Calculated properties

1. Be4ZnSe5 (space group Imm2, no. 44), temperature: 300, bands: hse06, carriers: holes, doping: 19: AMSET (r2SCAN's bands fitted to HSE06's, with spin-orbit coupling) p-type carrier mobility at 300 K computed with AMSET 106 cm²/Vs, hole mobility μh at 300 K along the second-highest-mobility axis (AMSET) 74 cm²/Vs, ratio of POP to total scattering rate for holes in the pristine crystal at T = 300 K 88 %, intrinsic hole–polar-phonon scattering rate at 300 K 27.4 per ps, AMSET-calculated mobility at 300 K for a hole concentration of 10¹⁹ cm⁻³ 54 cm²/Vs, AMSET-predicted p-type electrical conductivity at a carrier density of 10¹⁹ cm⁻³ and T = 300 K 87 S/cm
2. MoTaSe (space group P4/nmm, no. 129), nonmagnetic calculation: r2SCAN+D4 atomic volume 19 Å³/atom
3. NbTa2TiB4 (space group Pmm2, no. 25): r2SCAN meta-GGA net spin moment 0.0 μB per atom
4. TiSiS (space group P4/nmm): r2SCAN meta-GGA phonon-limited resistivity at 300 K along the most conductive direction (r2SCAN) 21.32 micro-ohm cm, maximum-to-minimum directional resistivity ratio from the r²SCAN functional 6.6, electrical resistivity due to phonon scattering at 77 K, calculated with Ziman's formula and the r2SCAN functional 1.83 micro-ohm cm, temperature coefficient of the phonon-limited resistivity at 300 K in r2SCAN 0.42 % per K, electron momentum relaxation time at 300 K (Drude model) 31.7 fs, ħω_p (r²SCAN) 2.28 eV